Computed values

## Hf2Zr2Se3S2Te3 in Pm
vdW-DF-cx results
remark: doubtful: it includes the strain energy of another functional's geometry
alloy formation enthalpy from the Pm parent compounds Hf2Zr2S5Te3 and Hf2Zr2Se5Te3: 2.642 meV atom⁻¹